Calculations on sulfur at a substitutional site in cubic diamond (carbon) (charge -1, spin 1/2, about C2v symmetry, nucleus: C with 4 C at 1.54 to 1.55 Å, 4.57 Å from the atom with the most spin, mean of 2 alike) with DD-PBE0 on HSE06 geometries (remark: probably depends on the cell's size) yield an isotropic ¹³C hyperfine coupling a of 16.3 MHz, an axial ¹³C hyperfine coupling b (A∥ = a + 2b) of -0.12 MHz and a net spin on the atom (in its Voronoi cell) of 0.004 electrons.